Calculations on gaseous LuCl2 (name: lutetium dichloride) with PBE0-D3(BJ)//ωB97X-D3(BJ) (remark: not checked against measurements) yield an IE_v of 7.16 eV, an adiabatic ionisation energy of 7.00 eV, a vertical electron affinity EA_v of 1.49 eV, an AEA of 1.62 eV and an anion VDE of 1.76 eV.